DFT results

| Crystal | Symmetry | Case | Method | Remark | Result |
|---|---|---|---|---|---|
| the aqueous cleavage of the Si-N bond of Si(NHSiH3)(OSiH3)(OH)-NHSiH3 (a cluster model of silicon oxynitride) by HF with H3O⁺ | - | 3 further explicit waters, etchant at 1 mol/L, its parts already together, associative path | LC-ωPBE-D3(BJ)/SMD//B3LYP-D4 | this method missed its lab check | G(product complex) − G(separated reactants) at 25 °C -64.8 kJ/mol |
| diamond cubic Si | Fd-3m | Ge on Si's site next to interstitial C, charge -1, spin 1/2, about Cs symmetry, nucleus: Si with 4 Si at 2.36 to 2.43 Å, 5.72 Å from the atom with the most spin | DD-PBE0 on HSE06 geometries | the isotropic part lacks core polarization | ²⁹Si isotropic hf coupling (A_xx + A_yy + A_zz)/3 -68.7 MHz; b(²⁹Si) (A∥ = a + 2b) -3.53 MHz |
| Al2 Au1 | Fm-3m, cubic | bound F–vacancy pair, with the vacancy on the Al site,, F with 1 neighboring Al, incl. vacancy formation, μ_F from HF with H2 released, μ_Al from pure Al | r2SCAN+rVV10 on rescaled r2SCAN geometries | not checked against measurements; it has a very soft mode at the vacancy, so its vibrations are rough | impurity solution energy after r2SCAN zero-point correction 1.88 eV |
| reconstructed hydroxylated (0001) surface of hexagonal La2O3 with 5.0 of its OH groups per nm² replaced by fluorine | - | removal of one surface atom as LaF3(g), 1.20 nm² surface cell | HSE06//r2SCAN+rVV10 | not checked against measurements; an upper bound | energy cost of removal at the easiest site found, with any ligands abstracted from the surface 5.40 eV |
| α-cristobalite SiO2(101) with 4.9 single Si-OH groups per nm² | - | reaction O-H* + Ir(EtCp)(cod) → O-Ir(cod)* + EtCpH (first ligand exchange; cod = 1,5-cyclooctadiene), 1.63 nm² surface cell | RPBE//r2SCAN+rVV10 | not checked against measurements | E_ads before reaction (negative = bound) 0.38 eV; E(separated products) − E(separated reactants) 1.53 eV; reaction energy at the most stable site found, from separated reactants to separated products 1.08 eV; energy change from separated reactants to products still adsorbed on the surface 1.48 eV; energy needed to release the adsorbed product into the gas phase 0.05 eV |
| Ta | Im-3m, cubic | step edge parallel to [1-11] between (110) terraces, unreconstructed, monatomic height | RPBE on rescaled PBEsol geometries | not checked against measurements; not resolved from the numerical error | step-step interaction coefficient A (energy per unit length A/w², terrace width w) 405 meV Å |
| elementary step SiH3OC(CH3)(CHC(CH3)(O))(ads) → acac(ads) + SiH3(ads) on the Mo(321) surface | - | acac: acetylacetonate | harmonic transition-state theory on optB88-vdW//rev-vdW-DF2 | the same calculation in rev-vdW-DF2 missed its lab check on barriers; a lower, chelated state may have been missed; it probably has a faster way to split | log10 k_fwd (s⁻¹) at 200 °C 11.7; log10 k_fwd (s⁻¹) at 300 °C 12.0; log10 k_fwd (s⁻¹) at 400 °C 12.2 |
| cleavage by aqueous HCl of the Ti–N bond in a Ti(OH)3-NH2 cluster modeling the oxidized surface of titanium nitride | - | 3 extra explicit H2O, [preassociated etchant] = 1 M, via initial coordination of the entering group to the metal | r2SCAN-D4/SMD//B3LYP-D4 | this method missed its lab check; includes the metal's uptake of water; the metal may hold too few waters | Gibbs free energy of association of the separated reactants into the reactant complex at 25 °C -47.5 kJ/mol; activation free energy from the separated reactants to the first transition state (Ti–Cl bond formation) at 25 °C 59.8 kJ/mol; ΔG of the first intermediate (bond unbroken, new non-aqua ligand on the metal) vs. separated reactants at 25 °C 44.4 kJ/mol; Gibbs free energy of TS2 (2 H transfers) relative to the separated reactants at 25 °C 41.6 kJ/mol; ΔG(separated reactants → Int2) at 25 °C, with the bond still intact and a new ligand other than water on the metal -39.4 kJ/mol; ΔG(separated reactants → Ti-N cleavage TS3) at 25 °C -7.9 kJ/mol |
| 4H-SiC (P63mc) with a substitutional In concentration of 1.0×10²¹/cm³ (2.08% of C lattice sites) | - | ordered array of neutral impurities on hexagonal (h) sites, 4 nearest-neighbor Si, pure host's r2SCAN lattice, local symmetry 3m, spin-orbit coupling neglected | DFT (r2SCAN) | not checked against measurements; another form is close in energy, and other methods may prefer it | band velocity relative to the undoped band's (corrected for the array's band folding, valence band, at the level that one hole per dopant would reach) 0.82; percentage of spectral weight left in the unfolded valence band at the level reached if each dopant contributed one hole 77 %; share of the band on In (valence band, at the level that one hole per dopant would reach) 0.8 %; share of the band on the replaced atom before doping (valence band, at the level that one hole per dopant would reach) 1.6 % |
| one Au atom on free-standing monolayer h-BN with a six-atom hole (one ring) whose 6 rim atoms each carry one H | - | - | HSE06+rVV10 on r2SCAN+rVV10 geometries | not checked against measurements | penetration barrier through the sheet from the landing site 0.84 eV |
| a free-standing (100) film of 6 cation layers cut from antipolar orthorhombic (Pbca) HfO2 | - | indexed on a 10.0 × 5.2 × 5.0 Å cell, in-plane lattice relaxed, with areas as cut, bare | one-shot HSE06 on r2SCAN+rVV10 orbitals and geometries | not checked against measurements; the k-mesh can miss a band edge | ionization energy averaged over both surfaces 8.24 eV; EA (average of both surfaces) 2.76 eV; theoretical band gap (counting any surface states) 5.5 eV |
| gas-phase reaction [Y(SiH3)3]2 → 2 Y(SiH3)3 | - | - | a collision-limit estimate on CCSD(T)//PBE0-D3(BJ) | not checked against measurements | log10 of an upper bound on the high-pressure rate constant in s⁻¹ at 200 °C -16.6; log10 of an upper bound on the high-pressure rate constant in s⁻¹ at 300 °C -9.8; log10 of an upper bound on the high-pressure rate constant in s⁻¹ at 400 °C -5.0 |